Computed values

r²SCAN gives substitutional W at the Al site of the Σ5 (310)[001] symmetric tilt grain boundary in CsCl-type NiAl (substituting for Al 1.9 Å from the boundary plane, one solute atom per 0.78 nm²) (remark: not checked against measurements) an impurity segregation energy with respect to a substitutional lattice site in bulk NiAl (negative if bound) of -0.41 eV.